Computed values

Within r²SCAN, the magnesium cadmium telluride MgCdTe2 (space group I-42d) is found to have a calculated band gap of 2.08 eV.
Within r2SCANh, Cs2TeO4 (space group Pnma) is found to have a calculated band gap of 4.75 eV.
Within HSE06+D3, Ag2CdSiTe3S (space group P1) is found to have a calculated band gap of 1.78 eV.
Within r2SCANh, the strontium gallium tantalum oxide SrGaTaO5 (space group C2/c) is found to have a calculated band gap of 5.08 eV.